Within DFT (r2SCAN), HfZrV2Ge2 (I4mm) (on the lattice of HfZrNb2Ge2) (remark: without LO-TO splitting) is found to have a top zone-centre optical mode of 252 cm-1.
Within DFT (LDA), orthorhombic Sc2ZrGa (Pmmm) is found to have a volume of 19.5 A^3/atom.
CaAgSCl (R-3m) was studied in rVV10, where its volume equals 23.4 A^3/atom.
Within HSE06+D3, trigonal Mg2H2O3 (P-3m1) (-1% uniaxial strain along [11-20]) is found to have a computed band gap Eg of 5.85 eV.
cubic LiAt (F-43m) was studied in LAK, where its computed smallest valence-to-conduction band gap at the same k-point equals 3.467 eV.
Within DFT-PBEsol, orthorhombic ordered K0.75Rb0.25Br (Cmmm) is found to have a B0 of 15 GPa.
Within DFT-PBEsol, trigonal La3YS6 (P3m1) (-0.5% biaxial strain in the (11-20) plane) is found to have a lowest Γ-point phonon frequency excluding acoustic modes (imaginary reported as negative) of 59.06 cm-1, an orientationally averaged electronic relative permittivity εr,∞ of 7.445 and a long-wavelength index of refraction (isotropic average) of 2.728.
Within TASK, monoclinic Al2TeSSe (Cc) is found to have an effective mass of electrons of 0.72 m_e.
Within AM05, orthorhombic ordered Ta0.5Nb0.5N (Amm2) is found to have an enthalpy of formation of -1.41 eV per atom.
α-Mg2C3 (-3.6% biaxial strain in the (001) plane, other dimensions held) was studied in vdW-DF, where its strain energy equals 26.83 meV atom⁻¹ and its mean biaxial stress (tension positive) equals -9.548 GPa.
Within DFT (r2SCAN), Nb2InC (R-3m) is found to have an electron-phonon resistivity at 300 K of 26.3 μΩ·cm.
trigonal BaSr2Sb2 (P-3m1) was studied in DFT-PBEsol, where its second-order elastic constant C11 equals 53.84 GPa, its second-order elastic constant C12 equals 24.04 GPa, its second-order elastic constant C13 equals 24.73 GPa and its second-order elastic constant C44 equals 22.62 GPa.
Within hybrid DFT (HSE06), tetragonal Au2NiIn (I4/mmm) (remark: doubtful: it includes the strain energy of another functional's geometry) is found to have an enthalpy of formation of -0.07 eV per atom.
Within DFT-PBEsol, MoWRh4Cu2 (Cmmm) (remark: doubtful: it relaxed to a cell whose proportions differ from the given one's by over 8%) is found to have a computed band gap Eg of 0.00 eV.
Within hybrid DFT (HSE06), rhombohedral SrCaNBr (R-3m) is found to have a computed smallest valence-to-conduction band gap at the same k-point of 3.264 eV.
Within hybrid DFT (HSE06), Ag2ZnSiSSe3 (Cm) is found to have a computed band gap Eg of 1.52 eV.